| Formula | Symmetry | Functional | Result |
|---|---|---|---|
| Au2ZnSn | Pmmn | r2SCAN | formation energy per atom -0.14 eV/atom |
| TmCo12B6 | R-3m | r2SCAN | Bader volume averaged over Tm sites 14.6 Å3; Bader volume averaged over Co sites 10.3 Å3; Bader volume averaged over B sites 7.7 Å3 |
| Eu$_{3}$Ga$_{2}$P$_{4}$ | C2/c, monoclinic | r2SCAN | volume-specific absorption cross-section σ$_{abs}$/V of a small sphere in H₂O (400–700 nm) 5.6 μm²/μm³; volume-specific absorption cross-section σ$_{abs}$/V of a small sphere in H₂O (700–1350 nm) 4.2 μm²/μm³ |
| CaSn$_{2}$Se$_{3}$ | P$\bar{3}$m1, trigonal | r²SCAN+rVV10 | conduction-band effective mass 0.22 m_0 |
| Sc$_{6}$CoZn$_{5}$ | Cmmm, orthorhombic | r2SCAN | shortest Sc–Co distance 2.79 Å; shortest Sc–Zn distance 2.84 Å |
| NaAgBr$_{4}$ | P2$_{1}$/c, monoclinic | r²SCAN+rVV10 | formation energy per atom -0.71 eV/atom |
| K3Yb(BO3)2 | Pnnm | r2SCAN | saturation magnetization 0.068 T |
| TaW | Cmmm, orthorhombic | r2SCAN | shortest Ta–W distance 2.78 Å |
| V2FePt | P4/mmm | r2SCAN | DOS(E$_{F}$) 0.80 per eV per atom |
| Pt$_{3}$Bi$_{2}$ | Ibam, orthorhombic | r2SCAN | formation energy per atom -0.14 eV/atom |
| C$_{6}$H$_{18}$Cl$_{2}$N$_{2}$O$_{2}$ | P$\bar{1}$, triclinic | r²SCAN+rVV10 | effective electron mass along a direction 18° from [010] 1.0 m_0; electron mass 7° off the a-axis 1.3 m_0; conduction-band effective mass at 11° from the normal to the (001) plane 7.9 m_0 |
| CsRbNpCl$_{6}$ | P$\bar{3}$1c, trigonal | r²SCAN+U | μ_Np 2.88 Bohr magnetons |
| ScCrPd14 | P4/mmm | r2SCAN | Bader volume averaged over Sc sites 9.5 Å3; Bader volume averaged over Cr sites 10.7 Å3; Bader volume averaged over Pd sites 15.8 Å3 |
| MnAu$_{6}$Ga | C2/m, monoclinic | r2SCAN | DOS(E$_{F}$) 0.28 per eV per atom |
| Li$_{4}$AgGe | Cmcm, orthorhombic | r2SCAN | volume-specific absorption cross-section σ$_{abs}$/V of a small sphere in H₂O (400–700 nm) 23 μm²/μm³; volume-specific absorption cross-section σ$_{abs}$/V of a small sphere in H₂O (700–1350 nm) 6.9 μm²/μm³ |
| Mg$_{2}$ZnIn | Pmmm, orthorhombic | r2SCAN | plasma frequency ω$_{p}$ 8.88 eV; root-mean-square Fermi velocity 13.0 ×10⁵ m/s; ρ$_{0}$ × λ 8.63 ×10⁻¹⁶ Ω m²; minimum plasma energy ħω_p 8.74 eV; largest principal value of ω$_{p}$ 9.10 eV; ρλ along the most favorable axis 8.09 ×10⁻¹⁶ Ω m² |